{"compound": "HNEt2 adsorbed on Si(100)-(2×1), with one H on each dimer atom", "system": "molecular adsorbate, areal density 0.85 nm⁻²", "method": "r2SCAN+rVV10", "smallest interatomic distance between non-bonded adsorbate H and surface H atoms [Å]": 2.20}